Relaxed structures from a DFT study of Nb on W's site beside F on Se's site in free-standing monolayer 2H-WSe2

They can include metastable forms and reference structures, such as a clean host or a free molecule. Learned potentials proposed many of the starting structures, and made any amorphous part.

A slab (FNbSe71W35, charge +2, net moment 2 μB), relaxed in r2SCAN+rVV10:
108
Lattice="19.7951 0 0 -9.8975 17.143 0 0 0 19" pbc="T T F"
Se -0.001 1.941 7.752
Se 3.306 1.922 7.85
Se -1.674 4.769 7.841
Se 1.673 4.77 7.839
Se -8.233 16.166 7.844
Se 8.231 16.167 7.846
Se 6.599 1.913 7.899
Se 9.899 1.91 7.908
Se 13.198 1.913 7.902
Se 16.489 1.922 7.854
Se 4.955 4.767 7.895
Se 8.25 4.766 7.909
Se 11.547 4.766 7.911
Se 14.84 4.766 7.899
Se -3.305 7.619 7.896
Se 0 7.621 7.881
Se 3.305 7.62 7.893
Se 6.601 7.621 7.907
Se 9.898 7.621 7.914
Se 13.195 7.62 7.909
Se -4.949 10.474 7.907
Se -1.651 10.477 7.897
Se 1.651 10.477 7.897
Se 4.95 10.475 7.906
Se 8.249 10.476 7.911
Se 11.546 10.476 7.911
Se -6.596 13.326 7.897
Se -3.298 13.333 7.901
Se 0.001 13.334 7.9
Se 3.299 13.334 7.902
Se 6.596 13.326 7.897
Se 9.897 13.334 7.904
Se -4.94 16.192 7.886
Se -1.646 16.194 7.9
Se 1.648 16.194 7.901
Se 4.941 16.192 7.889
Nb 0 0.044 9.492
W 3.287 0.018 9.528
W 16.508 0.018 9.531
W -1.625 2.863 9.463
W 1.625 2.863 9.461
W 0 5.682 9.518
W 6.597 0.005 9.561
W 9.898 0.003 9.571
W 13.199 0.006 9.564
W 4.929 2.858 9.556
W 8.244 2.86 9.574
W 11.552 2.86 9.576
W 14.867 2.858 9.56
W -3.288 5.706 9.557
W 3.289 5.707 9.553
W 6.596 5.716 9.574
W 9.898 5.715 9.58
W 13.199 5.716 9.576
W -4.946 8.567 9.574
W -1.649 8.564 9.558
W 1.65 8.564 9.557
W 4.946 8.567 9.572
W 8.246 8.572 9.58
W 11.549 8.572 9.581
W -6.597 11.43 9.575
W -3.297 11.427 9.57
W 0 11.426 9.566
W 3.297 11.427 9.57
W 6.597 11.431 9.575
W 9.898 11.435 9.577
W -8.24 14.291 9.561
W -4.954 14.291 9.562
W -1.649 14.288 9.568
W 1.649 14.288 9.568
W 4.954 14.291 9.564
W 8.24 14.291 9.562
F -0.001 1.969 10.663
Se 3.223 1.916 11.187
Se 6.578 1.908 11.23
Se 9.897 1.906 11.241
Se 13.217 1.908 11.233
Se 16.574 1.916 11.191
Se -1.619 4.708 11.191
Se 1.621 4.708 11.189
Se 4.933 4.757 11.228
Se 8.243 4.761 11.244
Se 11.552 4.762 11.246
Se 14.862 4.757 11.232
Se -3.287 7.606 11.231
Se 0.001 7.583 11.207
Se 3.288 7.605 11.229
Se 6.592 7.618 11.244
Se 9.897 7.62 11.248
Se 13.203 7.618 11.246
Se -4.944 10.475 11.24
Se -1.646 10.466 11.233
Se 1.647 10.466 11.232
Se 4.944 10.474 11.239
Se 8.247 10.481 11.245
Se 11.548 10.482 11.245
Se -6.599 13.343 11.237
Se -3.303 13.339 11.233
Se 0 13.332 11.235
Se 3.303 13.338 11.233
Se 6.599 13.343 11.238
Se 9.898 13.353 11.23
Se -8.251 16.227 11.216
Se -4.968 16.21 11.215
Se -1.656 16.195 11.234
Se 1.655 16.194 11.236
Se 4.968 16.209 11.217
Se 8.253 16.226 11.218

A slab (FNbSe71W35, charge +2), relaxed in r2SCAN+rVV10:
108
Lattice="19.7951 0 0 -9.8975 17.143 0 0 0 19" pbc="T T F"
Se 0 1.944 7.746
Se -1.672 4.767 7.838
Se 1.672 4.767 7.837
Se 3.312 1.918 7.852
Se 6.597 1.909 7.902
Se 9.898 1.914 7.912
Se 13.199 1.909 7.903
Se 16.484 1.918 7.853
Se 4.957 4.771 7.898
Se 8.254 4.763 7.916
Se 11.542 4.762 7.917
Se 14.838 4.77 7.899
Se -3.309 7.617 7.897
Se 0 7.624 7.884
Se 3.309 7.617 7.896
Se 6.598 7.617 7.912
Se 9.898 7.623 7.923
Se 13.197 7.616 7.913
Se -4.95 10.476 7.913
Se -1.647 10.474 7.898
Se 1.647 10.474 7.898
Se 4.95 10.476 7.913
Se 8.253 10.471 7.917
Se 11.542 10.47 7.917
Se -6.59 13.319 7.896
Se -3.302 13.329 7.905
Se 0 13.337 7.904
Se 3.302 13.33 7.906
Se 6.59 13.32 7.897
Se 9.897 13.338 7.91
Se -8.237 16.161 7.85
Se -4.939 16.194 7.886
Se -1.642 16.191 7.903
Se 1.643 16.191 7.903
Se 4.938 16.194 7.888
Se 8.237 16.161 7.851
W 3.283 0.011 9.528
W 16.511 0.011 9.529
Nb 0 0.061 9.495
W -1.626 2.858 9.458
W 1.626 2.858 9.457
W 0 5.682 9.516
W 6.602 0 9.564
W 9.898 0.008 9.575
W 13.193 0 9.565
W 4.933 2.865 9.559
W 8.238 2.855 9.579
W 11.557 2.855 9.58
W 14.863 2.865 9.56
W -3.283 5.702 9.555
W 3.284 5.702 9.554
W 6.6 5.712 9.579
W 9.898 5.719 9.588
W 13.195 5.712 9.58
W -4.946 8.569 9.577
W -1.656 8.562 9.559
W 1.656 8.562 9.559
W 4.947 8.569 9.577
W 8.238 8.567 9.587
W 11.557 8.567 9.587
W -3.288 11.422 9.573
W 0 11.428 9.568
W 3.288 11.422 9.573
W 6.605 11.428 9.579
W 9.898 11.441 9.583
W 13.19 11.428 9.579
W -8.225 14.28 9.563
W -4.956 14.297 9.565
W -1.655 14.285 9.571
W 1.655 14.285 9.571
W 4.956 14.297 9.566
W 8.225 14.28 9.564
F -0.001 1.979 10.665
Se 3.225 1.913 11.184
Se 6.573 1.904 11.234
Se 9.897 1.909 11.246
Se 13.222 1.904 11.236
Se 16.57 1.913 11.185
Se -1.615 4.702 11.188
Se 1.617 4.702 11.188
Se 4.931 4.759 11.232
Se 14.864 4.759 11.234
Se -3.289 7.601 11.233
Se 0 7.582 11.204
Se 3.29 7.6 11.232
Se -4.944 10.478 11.241
Se -1.641 10.462 11.236
Se 1.642 10.462 11.236
Se 4.944 10.477 11.241
Se -6.592 13.339 11.243
Se -3.307 13.335 11.234
Se 0 13.334 11.236
Se 3.307 13.335 11.235
Se 6.592 13.339 11.244
Se 9.898 13.359 11.231
Se -8.255 16.222 11.215
Se -4.967 16.212 11.217
Se -1.652 16.191 11.238
Se 1.651 16.191 11.238
Se 4.967 16.212 11.218
Se 8.256 16.222 11.215
Se 8.245 4.757 11.25
Se 11.55 4.757 11.251
Se 6.587 7.613 11.252
Se 9.897 7.623 11.254
Se 13.208 7.613 11.253
Se 8.25 10.478 11.251
Se 11.545 10.478 11.251

A slab (FNbSe71W35, charge +1, net moment 1 μB), relaxed in r2SCAN+rVV10:
108
Lattice="19.7951 0 0 -9.8975 17.143 0 0 0 19" pbc="T T F"
Se 0 1.937 7.75
Se 3.305 1.921 7.85
Se -1.675 4.768 7.843
Se 1.674 4.77 7.84
Se -8.23 16.166 7.836
Se 8.229 16.165 7.838
Se 6.601 1.914 7.9
Se 9.899 1.907 7.911
Se 13.195 1.912 7.902
Se 16.49 1.923 7.852
Se 4.957 4.765 7.898
Se 8.249 4.765 7.913
Se 11.547 4.767 7.914
Se 14.84 4.764 7.9
Se -3.304 7.62 7.897
Se 0.001 7.619 7.881
Se 3.303 7.619 7.895
Se 6.603 7.622 7.913
Se 9.899 7.618 7.917
Se 13.192 7.62 7.913
Se -4.948 10.471 7.907
Se -1.653 10.475 7.9
Se 1.652 10.477 7.9
Se 4.95 10.471 7.907
Se 8.246 10.474 7.913
Se 11.548 10.476 7.914
Se -6.6 13.325 7.901
Se -3.297 13.333 7.901
Se 0.002 13.331 7.902
Se 3.296 13.331 7.901
Se 6.598 13.327 7.901
Se 9.899 13.327 7.902
Se -4.939 16.188 7.887
Se -1.648 16.192 7.901
Se 1.648 16.194 7.902
Se 4.942 16.188 7.888
Nb 0.001 0.032 9.483
W 3.288 0.017 9.525
W 16.509 0.021 9.526
W -1.622 2.859 9.462
W 1.623 2.863 9.459
W -0.001 5.681 9.516
W 6.595 0.008 9.561
W 13.201 0.004 9.562
W 4.928 2.853 9.555
W 8.246 2.859 9.575
W 11.551 2.862 9.576
W 14.866 2.854 9.558
W -3.291 5.708 9.556
W 3.292 5.707 9.554
W 6.596 5.716 9.576
W 9.896 5.712 9.583
W 13.202 5.714 9.577
W -4.947 8.566 9.574
W -1.646 8.562 9.558
W 1.648 8.563 9.557
W 4.943 8.565 9.573
W 8.251 8.572 9.582
W 11.546 8.573 9.583
W -6.591 11.427 9.575
W -3.3 11.428 9.57
W -0.002 11.423 9.566
W 3.302 11.427 9.57
W 6.594 11.429 9.575
W 9.895 11.429 9.576
W -8.249 14.298 9.557
W -4.952 14.286 9.561
W -1.647 14.286 9.567
W 1.649 14.289 9.568
W 4.949 14.285 9.562
W 8.25 14.294 9.558
W -0.001 17.141 9.571
F 0.002 1.961 10.657
Se 3.22 1.913 11.183
Se 6.578 1.908 11.229
Se 9.899 1.902 11.239
Se 13.216 1.906 11.23
Se 16.575 1.915 11.187
Se -1.621 4.707 11.187
Se 1.621 4.708 11.185
Se 4.933 4.753 11.227
Se 8.241 4.76 11.245
Se 11.553 4.762 11.246
Se 14.864 4.754 11.229
Se -3.286 7.606 11.229
Se 0.001 7.58 11.206
Se 3.286 7.603 11.229
Se 6.593 7.619 11.243
Se 9.899 7.618 11.25
Se 13.201 7.618 11.245
Se -4.942 10.473 11.241
Se -1.649 10.465 11.23
Se 1.648 10.466 11.229
Se 4.945 10.472 11.24
Se 8.244 10.482 11.245
Se 11.55 10.484 11.244
Se -6.604 13.345 11.23
Se -3.302 13.339 11.232
Se 0.001 13.329 11.233
Se 3.301 13.337 11.233
Se 6.603 13.346 11.231
Se 9.899 13.35 11.228
Se -8.252 16.23 11.214
Se -4.969 16.206 11.211
Se -1.658 16.193 11.233
Se 1.656 16.194 11.234
Se 4.971 16.206 11.212
Se 8.252 16.227 11.213

A slab (FNbSe71W35), relaxed in r2SCAN+rVV10:
108
Lattice="19.7951 0 0 -9.8975 17.143 0 0 0 19" pbc="T T F"
Se -0.001 1.937 7.75
Se -1.674 4.767 7.846
Se 1.674 4.767 7.845
Se -8.232 16.164 7.841
Se 8.232 16.164 7.842
Se 3.307 1.921 7.854
Se 6.6 1.911 7.903
Se 9.898 1.909 7.915
Se 13.196 1.911 7.905
Se 16.488 1.921 7.856
Se 4.957 4.767 7.901
Se 8.251 4.765 7.917
Se 11.545 4.765 7.917
Se 14.839 4.767 7.902
Se -3.306 7.62 7.9
Se 0 7.621 7.885
Se 3.306 7.62 7.899
Se 6.602 7.621 7.916
Se 9.898 7.62 7.922
Se 13.193 7.62 7.916
Se -4.95 10.473 7.911
Se -1.651 10.476 7.902
Se 1.651 10.476 7.902
Se 4.95 10.473 7.912
Se 8.249 10.474 7.917
Se 11.546 10.474 7.917
Se -6.598 13.324 7.903
Se -3.298 13.331 7.904
Se 0.001 13.333 7.906
Se 3.299 13.331 7.905
Se 6.598 13.325 7.903
Se 9.897 13.329 7.907
Se -4.94 16.189 7.889
Se -1.646 16.192 7.904
Se 1.647 16.192 7.905
Se 4.941 16.189 7.891
Nb 0 0.038 9.486
W 3.285 0.016 9.526
W 16.51 0.016 9.527
W -1.621 2.857 9.462
W 1.622 2.857 9.461
W 0 5.682 9.518
W 6.597 0.003 9.562
W 9.898 0 9.573
W 13.199 0.003 9.564
W 4.931 2.858 9.557
W 8.243 2.86 9.577
W 11.553 2.86 9.578
W 14.865 2.858 9.559
W -3.289 5.707 9.557
W 3.29 5.707 9.556
W 6.597 5.715 9.578
W 9.898 5.715 9.586
W 13.199 5.715 9.579
W -4.945 8.567 9.576
W -1.649 8.563 9.559
W 1.65 8.562 9.559
W 4.946 8.567 9.576
W 8.247 8.572 9.585
W 11.548 8.573 9.585
W -6.596 11.428 9.577
W -3.297 11.427 9.571
W 0 11.424 9.568
W 3.298 11.426 9.572
W 6.596 11.428 9.577
W 9.898 11.431 9.579
W -8.245 14.294 9.559
W -4.952 14.288 9.563
W -1.65 14.286 9.569
W 1.651 14.286 9.57
W 4.952 14.288 9.564
W 8.245 14.294 9.56
F 0 1.965 10.661
Se 3.223 1.912 11.183
Se 6.577 1.905 11.229
Se 9.897 1.904 11.24
Se 13.218 1.905 11.231
Se 16.573 1.912 11.185
Se -1.619 4.705 11.186
Se 1.62 4.705 11.185
Se 4.933 4.755 11.228
Se 8.243 4.76 11.246
Se 11.552 4.76 11.247
Se 14.863 4.756 11.23
Se -3.287 7.605 11.23
Se 0 7.581 11.205
Se 3.288 7.604 11.229
Se 6.592 7.618 11.245
Se 13.203 7.618 11.246
Se -4.944 10.475 11.24
Se -1.646 10.465 11.231
Se 1.647 10.465 11.231
Se 4.944 10.475 11.24
Se 8.247 10.483 11.246
Se 11.549 10.483 11.246
Se -6.602 13.345 11.231
Se -3.304 13.337 11.232
Se 0 13.331 11.233
Se 3.304 13.337 11.233
Se 6.602 13.344 11.233
Se 9.898 13.353 11.228
Se -8.253 16.227 11.213
Se -4.97 16.208 11.211
Se -1.656 16.192 11.233
Se 1.656 16.192 11.234
Se 4.971 16.208 11.213
Se 8.254 16.226 11.214
Se 9.898 7.62 11.25

A slab (FNbSe71W35, charge -1, net moment 1 μB), relaxed in r2SCAN+rVV10:
108
Lattice="19.7951 0 0 -9.8975 17.143 0 0 0 19" pbc="T T F"
Se 16.423 1.882 7.769
Se -0.017 1.95 7.806
Se -1.667 4.839 7.763
Se 3.307 1.914 7.867
Se 6.6 1.906 7.888
Se 9.89 1.904 7.889
Se 13.168 1.901 7.863
Se 1.674 4.734 7.868
Se 4.95 4.765 7.9
Se 8.242 4.767 7.899
Se 11.533 4.767 7.883
Se 14.829 4.773 7.855
Se -3.31 7.648 7.859
Se 0.011 7.623 7.876
Se 3.302 7.609 7.902
Se 6.596 7.622 7.909
Se 9.89 7.627 7.902
Se 13.187 7.632 7.884
Se -4.951 10.485 7.889
Se -1.645 10.481 7.883
Se 1.656 10.473 7.896
Se 4.95 10.473 7.91
Se 8.246 10.482 7.911
Se 11.542 10.485 7.902
Se -6.596 13.332 7.893
Se -3.295 13.332 7.888
Se 0.004 13.329 7.892
Se 3.302 13.326 7.897
Se 6.604 13.332 7.904
Se 9.897 13.341 7.909
Se -8.233 16.175 7.861
Se -4.936 16.186 7.88
Se -1.645 16.187 7.886
Se 1.645 16.183 7.883
Se 4.942 16.178 7.878
Se 8.258 16.181 7.861
W 18.05 2.915 9.345
W 3.309 0.007 9.535
W 13.19 0.003 9.537
W 16.504 0.02 9.51
Nb 0.026 0.056 9.536
W 1.643 2.822 9.51
W 14.842 2.847 9.5
W 11.545 2.859 9.545
W -3.292 5.73 9.497
W -0.005 5.684 9.504
W 13.191 5.719 9.535
W -4.948 8.575 9.545
W -1.654 8.568 9.535
W -3.292 17.141 9.549
W 4.947 2.853 9.553
W 8.245 2.857 9.557
W 3.286 5.698 9.562
W 6.595 5.714 9.568
W 9.895 5.716 9.56
W 1.65 8.565 9.556
W 4.943 8.565 9.573
W 8.245 8.575 9.573
W 11.547 8.577 9.561
W -6.594 11.431 9.561
W -3.294 11.428 9.552
W 0.002 11.424 9.556
W 3.296 11.426 9.567
W 6.596 11.432 9.574
W 9.898 11.436 9.572
W -8.234 14.291 9.561
W -4.943 14.285 9.552
W -1.646 14.284 9.554
W 1.651 14.284 9.556
W 4.949 14.286 9.558
W 8.247 14.303 9.565
W 0.001 17.14 9.551
F 0.329 1.796 10.82
Se 16.564 1.931 11.135
Se -1.642 4.69 11.133
Se 3.28 1.901 11.2
Se 6.596 1.9 11.218
Se 9.902 1.904 11.215
Se 13.216 1.912 11.195
Se 1.606 4.703 11.193
Se 4.939 4.752 11.225
Se 8.249 4.759 11.226
Se 11.556 4.762 11.212
Se 14.863 4.755 11.166
Se -3.294 7.6 11.196
Se -0.011 7.581 11.188
Se 3.284 7.601 11.228
Se 6.595 7.617 11.236
Se 9.901 7.619 11.228
Se 13.204 7.614 11.212
Se -4.942 10.472 11.218
Se -1.648 10.462 11.213
Se 1.643 10.466 11.225
Se 4.944 10.475 11.235
Se 8.249 10.483 11.237
Se 11.552 10.481 11.229
Se -6.589 13.337 11.224
Se -3.295 13.332 11.218
Se 0.001 13.33 11.219
Se 3.3 13.339 11.226
Se 6.599 13.349 11.23
Se 9.901 13.354 11.226
Se -8.22 16.205 11.23
Se -4.947 16.196 11.209
Se -1.646 16.189 11.217
Se 1.657 16.195 11.214
Se 4.963 16.216 11.193
Se 8.244 16.24 11.222

A slab (FNbSe71W35, charge -2), relaxed in r2SCAN+rVV10:
108
Lattice="19.7951 0 0 -9.8975 17.143 0 0 0 19" pbc="T T F"
Se -0.015 1.91 7.724
Se 16.474 1.902 7.834
Se -1.677 4.835 7.784
Se 6.594 1.902 7.926
Se 9.893 1.905 7.934
Se 13.184 1.901 7.905
Se 1.658 4.711 7.925
Se 4.94 4.758 7.943
Se 8.236 4.76 7.947
Se 11.534 4.762 7.929
Se 14.828 4.769 7.891
Se -3.311 7.645 7.893
Se 0.009 7.64 7.891
Se 3.294 7.595 7.943
Se 9.887 7.621 7.944
Se 13.186 7.627 7.923
Se -4.952 10.484 7.925
Se -1.647 10.489 7.916
Se 1.658 10.481 7.931
Se 4.948 10.469 7.95
Se 11.54 10.482 7.942
Se -6.597 13.334 7.932
Se -3.298 13.339 7.927
Se 0.006 13.336 7.928
Se 3.307 13.333 7.938
Se 9.894 13.337 7.945
Se -8.247 16.185 7.925
Se -4.947 16.197 7.921
Se -1.647 16.192 7.93
Se 1.65 16.188 7.927
Se 4.952 16.187 7.917
Se 8.266 16.184 7.917
Se 3.239 1.94 7.97
Se 6.59 7.615 7.954
Se 8.243 10.478 7.952
Se 6.606 13.336 7.951
W -1.595 2.924 9.355
W 14.855 2.855 9.536
W -3.294 5.722 9.528
W -0.04 5.709 9.514
W 6.599 0 9.593
W 9.902 -0.001 9.594
W 13.201 0.005 9.58
W 16.512 0.017 9.553
Nb 0.021 0.125 9.601
W 1.442 2.784 9.571
W 8.241 2.846 9.603
W 4.963 2.86 9.597
W 11.555 2.853 9.589
W 3.29 5.688 9.607
W 6.584 5.707 9.613
W 9.894 5.712 9.604
W 13.195 5.716 9.576
W -4.946 8.573 9.581
W -1.65 8.573 9.563
W 1.642 8.568 9.587
W 4.932 8.562 9.613
W 8.242 8.571 9.614
W 11.545 8.572 9.601
W -6.592 11.429 9.597
W -3.296 11.43 9.587
W 0.001 11.43 9.589
W 3.297 11.43 9.605
W 6.592 11.429 9.614
W 9.895 11.435 9.611
W -8.243 14.274 9.601
W -4.944 14.292 9.592
W -1.645 14.285 9.591
W 1.653 14.287 9.595
W 4.95 14.296 9.6
W 8.258 14.294 9.612
W -6.593 17.136 9.588
F 0.407 1.627 11.136
Se 16.644 1.959 11.135
Se 3.225 1.925 11.209
Se 13.237 1.912 11.239
Se -1.621 4.689 11.168
Se 1.554 4.698 11.228
Se 14.871 4.753 11.207
Se -3.286 7.596 11.225
Se -0.017 7.584 11.216
Se 13.207 7.612 11.25
Se -1.649 10.464 11.243
Se 4.973 16.225 11.239
Se 6.591 1.893 11.271
Se 9.907 1.903 11.258
Se 4.929 4.745 11.275
Se 8.245 4.753 11.268
Se 11.559 4.758 11.253
Se 3.269 7.595 11.265
Se 6.587 7.613 11.276
Se 9.899 7.616 11.269
Se -4.94 10.47 11.253
Se 1.64 10.469 11.258
Se 4.938 10.472 11.274
Se 8.246 10.479 11.276
Se 11.553 10.477 11.265
Se -6.588 13.333 11.261
Se -3.296 13.334 11.253
Se 0.002 13.332 11.257
Se 3.302 13.342 11.265
Se 6.599 13.348 11.269
Se 9.902 13.345 11.275
Se -8.223 16.189 11.264
Se -4.949 16.198 11.258
Se -1.647 16.189 11.255
Se 1.662 16.197 11.254
Se 8.246 16.24 11.266

A slab (FNbSe71W35, charge -2, net moment 2 μB), relaxed in r2SCAN+rVV10:
108
Lattice="19.7951 0 0 -9.8975 17.143 0 0 0 19" pbc="T T F"
Se 16.411 1.874 7.754
Se -0.022 1.962 7.816
Se -1.666 4.841 7.768
Se 3.312 1.911 7.867
Se 6.601 1.908 7.897
Se 9.886 1.904 7.893
Se 13.164 1.902 7.868
Se 1.675 4.742 7.869
Se 4.953 4.765 7.91
Se 8.244 4.768 7.91
Se 11.533 4.768 7.893
Se 14.828 4.774 7.86
Se 0.01 7.624 7.882
Se 3.306 7.613 7.913
Se 6.597 7.624 7.918
Se 9.89 7.631 7.917
Se 13.186 7.633 7.892
Se -3.31 7.651 7.869
Se -4.952 10.486 7.902
Se -1.646 10.483 7.895
Se 1.656 10.475 7.908
Se 4.951 10.475 7.92
Se 8.247 10.484 7.922
Se 11.54 10.488 7.915
Se -6.597 13.335 7.904
Se -3.297 13.332 7.896
Se 0.002 13.33 7.903
Se 3.3 13.325 7.902
Se 6.605 13.334 7.912
Se 9.897 13.342 7.916
Se -8.235 16.178 7.868
Se -4.937 16.187 7.89
Se -1.646 16.187 7.895
Se 1.641 16.183 7.889
Se 4.938 16.175 7.879
Se 8.259 16.183 7.864
W 18.016 2.908 9.344
W 3.307 0.01 9.54
W 13.19 0.002 9.538
W 16.498 0.026 9.507
Nb 0.024 0.062 9.537
W 1.658 2.83 9.508
W 14.847 2.842 9.498
W 11.536 2.856 9.549
W -3.289 5.727 9.5
W -0.002 5.686 9.508
W 13.193 5.721 9.541
W -1.65 8.567 9.542
W 6.606 -0.001 9.556
W 9.898 0 9.557
W 4.943 2.847 9.557
W 8.249 2.856 9.564
W 3.286 5.698 9.566
W 6.597 5.718 9.576
W 9.897 5.717 9.568
W 1.644 8.563 9.563
W 4.95 8.569 9.581
W 8.24 8.578 9.583
W 11.552 8.578 9.571
W 14.843 8.572 9.554
W -6.595 11.435 9.57
W -3.295 11.432 9.561
W 0.001 11.425 9.564
W 3.3 11.431 9.575
W 6.596 11.434 9.582
W 9.896 11.443 9.581
W -8.241 14.293 9.568
W -4.939 14.286 9.56
W -1.653 14.284 9.561
W 1.655 14.285 9.562
W 4.943 14.286 9.561
W 8.25 14.306 9.57
F 0.324 1.809 10.808
Se 16.554 1.924 11.142
Se -1.638 4.685 11.133
Se 3.278 1.901 11.205
Se 6.595 1.901 11.222
Se 9.902 1.902 11.222
Se 13.217 1.912 11.192
Se 1.608 4.705 11.193
Se 4.939 4.749 11.226
Se 8.25 4.759 11.231
Se 11.558 4.76 11.215
Se 14.865 4.751 11.166
Se -3.293 7.597 11.199
Se -0.012 7.579 11.194
Se 3.286 7.603 11.23
Se 6.595 7.617 11.246
Se 9.901 7.621 11.234
Se 13.205 7.612 11.22
Se -4.942 10.472 11.223
Se -1.648 10.463 11.218
Se 1.644 10.467 11.229
Se 4.944 10.478 11.242
Se 8.249 10.487 11.245
Se 11.551 10.484 11.236
Se -6.59 13.342 11.229
Se -3.297 13.333 11.226
Se 0 13.333 11.222
Se 3.3 13.341 11.232
Se 6.599 13.355 11.232
Se 9.898 13.359 11.234
Se -8.226 16.211 11.233
Se -4.949 16.199 11.212
Se -1.646 16.191 11.221
Se 1.657 16.197 11.215
Se 4.963 16.218 11.192
Se 8.241 16.248 11.219

A slab (FNbSe71W35), relaxed in HSE06:
108
Lattice="19.7233 0 0 -9.8616 17.0809 0 0 0 19" pbc="T T F"
Se 0.004 1.925 7.759
Se -1.664 4.746 7.846
Se 1.671 4.746 7.849
Se -8.2 16.105 7.845
Se 8.207 16.105 7.843
Se 3.298 1.913 7.86
Se 6.579 1.903 7.905
Se 9.864 1.901 7.913
Se 13.15 1.903 7.9
Se 16.432 1.913 7.855
Se 4.942 4.748 7.902
Se 8.223 4.747 7.915
Se 11.505 4.747 7.913
Se 14.787 4.749 7.897
Se -3.291 7.592 7.896
Se 0.003 7.591 7.884
Se 3.297 7.591 7.899
Se 6.581 7.592 7.915
Se 9.864 7.592 7.92
Se 13.148 7.593 7.912
Se -4.929 10.435 7.91
Se -1.642 10.438 7.901
Se 1.648 10.437 7.901
Se 4.935 10.434 7.911
Se 8.222 10.435 7.916
Se 11.507 10.436 7.915
Se -6.571 13.276 7.904
Se -3.284 13.283 7.905
Se 0.002 13.284 7.905
Se 3.29 13.282 7.903
Se 6.577 13.275 7.902
Se 9.865 13.28 7.907
Se -4.921 16.13 7.893
Se -1.639 16.132 7.904
Se 1.643 16.132 7.902
Se 4.927 16.13 7.889
Nb 0.003 0.031 9.486
W 3.277 0.017 9.528
W 16.452 0.017 9.524
W -1.615 2.845 9.463
W 1.622 2.845 9.466
W -3.276 5.685 9.549
W 0.003 5.661 9.516
W 6.576 0.002 9.561
W 9.865 -0.001 9.568
W 13.153 0.002 9.557
W 4.917 2.847 9.556
W 8.216 2.848 9.573
W 11.513 2.848 9.571
W 14.812 2.847 9.551
W 3.281 5.685 9.553
W 6.576 5.693 9.574
W 9.864 5.693 9.579
W 13.153 5.693 9.57
W -4.925 8.535 9.569
W -1.641 8.531 9.554
W 1.647 8.531 9.555
W 4.93 8.535 9.572
W 8.22 8.54 9.58
W 11.509 8.54 9.579
W -6.57 11.386 9.573
W -3.283 11.384 9.567
W 0.003 11.382 9.563
W 3.288 11.384 9.567
W 6.575 11.386 9.573
W 9.864 11.388 9.575
W -8.212 14.24 9.557
W -4.931 14.235 9.561
W -1.642 14.234 9.566
W 1.648 14.234 9.564
W 4.937 14.235 9.558
W 8.218 14.24 9.556
F 0.003 1.953 10.655
Se 3.221 1.904 11.182
Se 6.559 1.897 11.224
Se 9.866 1.896 11.23
Se 13.172 1.897 11.22
Se 16.507 1.905 11.177
Se -1.615 4.691 11.179
Se 1.619 4.692 11.181
Se 4.919 4.739 11.223
Se 8.217 4.742 11.238
Se 11.514 4.742 11.236
Se 14.81 4.738 11.218
Se -3.273 7.576 11.22
Se 0.002 7.554 11.197
Se 3.279 7.577 11.223
Se 6.572 7.589 11.238
Se 9.865 7.591 11.241
Se 13.158 7.589 11.235
Se -4.923 10.435 11.231
Se -1.638 10.426 11.222
Se 1.643 10.427 11.223
Se 4.929 10.436 11.232
Se 8.22 10.443 11.238
Se 11.509 10.443 11.238
Se -6.575 13.294 11.226
Se -3.288 13.287 11.226
Se 0.003 13.282 11.225
Se 3.294 13.288 11.224
Se 6.58 13.295 11.224
Se 9.864 13.302 11.221
Se -4.949 16.147 11.207
Se -1.646 16.132 11.227
Se 1.653 16.133 11.225
Se 4.954 16.148 11.203
Se -8.221 16.163 11.209
Se 8.225 16.164 11.207
